TiZr$_2$S$_6$ (P-3m1), neutral S vacancy (V$_{S}$) (site 2 of 3), 36-atom cell, from the pure elements / BEEF-vdW (remark: doubtful: it includes the strain energy of another functional's geometry) / ΔE$_f$: 3.37 eV